Calculated properties

vapor-phase conversion of MoO2Cl2 and GeH3 into MoO2Cl and GeH3Cl by an abstraction mechanism by CCSD(T)//ωB97X-D3(BJ) (remark: the same calculation in ωB97M-V missed its lab check on activation energies; the saddle lies below the separated products; part of the path wasn't followed, so the barrier may be higher; its basis overbinds saddles with such heavy atoms, so the barrier is probably too low) → transition-state enthalpy at 298 K (relative to the separated reactants, doublet path) -10.7 kJ/mol
the gas-phase ligand exchange Ta(CH3)3Cl2 + Zn(C2H5)2 → Ta(C2H5)(CH3)2Cl2 + Zn(C2H5)(CH3) by PW6B95-D3(BJ)//ωB97X-D3(BJ) (remark: not checked against measurements; DFT didn't confirm the whole path) → transition-state enthalpy at 298 K (relative to the separated reactants, singlet path, step 2 of 2) 8.9 kJ/mol
the gas-phase oxidative addition RhCl3 + Si2H6 → Rh(SiH3)2Cl3 by ωB97M-V//ωB97X-D3(BJ) (remark: this method missed its lab check on activation energies; a ground state's spin is unsure; one step's saddle wasn't found in DFT) → transition-state enthalpy at 298 K (relative to the separated reactants, triplet path, step 2 of 2) -71.9 kJ/mol
gas-phase oxidative addition of CH4 to RuCl2(CO)2 to form RuH(CH3)Cl2(CO)2 by CCSD(T)//ωB97X-D3(BJ) (remark: the same calculation in ωB97M-V missed its lab check on activation energies; a lower saddle may exist; its basis overbinds saddles with such heavy atoms, so the barrier is probably too low) → transition-state enthalpy at 298 K (relative to the separated reactants, singlet path, step 1 of 2) 12.9 kJ/mol
gas-phase addition MoO2(C5H7O2)2 + NH3 → Mo(NH2O)(C5H7O2)2(OH), acac: acetylacetonate by ωB97M-V//ωB97X-D3(BJ) (remark: not checked against measurements; DFT didn't confirm the whole path; part of the path wasn't followed, so the barrier may be higher) → transition-state enthalpy at 298 K (relative to the separated reactants, singlet path, step 1 of 2) 232.8 kJ/mol
gas-phase oxygen transfer Ir(hfac)(CO)2 + N2O → IrO(hfac)(CO)2 + N2, hfac: hexafluoroacetylacetonate by PW6B95-D3(BJ)//ωB97X-D3(BJ) (remark: the same calculation in ωB97M-V missed its lab check on activation energies; a far lower saddle may exist) → transition-state enthalpy at 298 K (relative to the separated reactants, singlet path, step 2 of 2) 186.1 kJ/mol
gas-phase oxidative addition of CH4 to Ru(C6H6) to form RuH(C6H6)(CH3) by CCSD(T)//ωB97X-D3(BJ) (ωB97X-V for some structures) (remark: the same calculation in ωB97M-V missed its lab check on activation energies; spin-contaminated; a lower saddle may exist; a far lower saddle may exist; its basis overbinds saddles with such heavy atoms, so the barrier is probably too low) → transition-state enthalpy at 298 K (relative to the separated reactants, singlet path, step 2 of 2) -0.4 kJ/mol
ligand redistribution W(CH3)6(g) + Zn(C2H5)2(g) → W(C2H5)(CH3)5(g) + Zn(C2H5)(CH3)(g) by PBE0-D3(BJ)//ωB97X-D3(BJ) (remark: not checked against measurements) → transition-state enthalpy at 298 K (relative to the separated reactants, singlet path, step 1 of 2) 9.1 kJ/mol
ligand redistribution Al(CH3)2Cl(g) + TiCl4(g) → Al(CH3)Cl2(g) + Ti(CH3)Cl3(g) by r2SCAN-D4//ωB97X-D3(BJ) (remark: not checked against measurements; the saddle lies below the separated products; part of the path wasn't followed, so the barrier may be higher) → transition-state enthalpy at 298 K (relative to the separated reactants, singlet path) 5.7 kJ/mol
gas-phase oxidative addition of N2H4 to CuI to form Cu(NH2)2I by r2SCAN-D4//ωB97X-D3(BJ) (remark: the same calculation in ωB97M-V missed its lab check on activation energies; spin-contaminated; part of the path wasn't followed, so the barrier may be higher) → transition-state enthalpy at 298 K (relative to the separated reactants, singlet path) -63.4 kJ/mol
ligand redistribution Rh(CH2CHCH2)(CO)2(g) + GeH4(g) → RhH(CO)2(g) + GeH3CH2CHCH2(g) by r2SCAN-D4//ωB97X-D3(BJ) (remark: not checked against measurements) → transition-state enthalpy at 298 K (relative to the separated reactants, singlet path, step 2 of 2) 55.3 kJ/mol
reaction of Rh(NH2)2Cl with NH3 to form Rh(NH2)3 and HCl in the gas phase by ωB97M-V//ωB97X-D3(BJ) (remark: this method missed its lab check on activation energies; DFT didn't confirm the whole path; the saddle lies below the separated products; part of the path wasn't followed, so the barrier may be higher) → transition-state enthalpy at 298 K (relative to the separated reactants, singlet path) 44.6 kJ/mol
the gas-phase ligand exchange Co(CH2CHCH2)(CO)3 + Al(C2H5)3 → Co(C2H5)(CO)3 + Al(CH2CHCH2)(C2H5)2 by PBE0-D3(BJ)//ωB97X-D3(BJ) (remark: not checked against measurements; a lower saddle may exist) → transition-state enthalpy at 298 K (relative to the separated reactants, singlet path, step 2 of 2) 48.7 kJ/mol
the gas-phase oxidative addition TaHCp2 + GeH4 → TaH2(GeH3)Cp2 by ωB97M-V//ωB97X-D3(BJ) (remark: this method missed its lab check on activation energies; DFT didn't confirm the whole path; strong spin-orbit coupling is left out) → transition-state enthalpy at 298 K (relative to the separated reactants, triplet path, step 1 of 2) 93.0 kJ/mol
the gas-phase ligand exchange MoCp2Cl2 + SiH3N(CH3)2 → Mo(N(CH3)2)Cp2Cl + SiH3Cl by r2SCAN-D4//ωB97X-D3(BJ) (remark: not checked against measurements; part of the path wasn't followed, so the barrier may be higher) → transition-state enthalpy at 298 K (relative to the separated reactants, singlet path, step 1 of 2) 137.3 kJ/mol
gas-phase ligand exchange Cu(hfac)(vtms) + BH3 → CuH(vtms) + BH2OC(CF3)(CHC(CF3)(O)), hfac: hexafluoroacetylacetonate, vtms: vinyltrimethylsilane, SiC5H12 by PBE0-D3(BJ)//ωB97X-D3(BJ) (remark: not checked against measurements) → transition-state enthalpy at 298 K (relative to the separated reactants, singlet path, step 2 of 2) -64.0 kJ/mol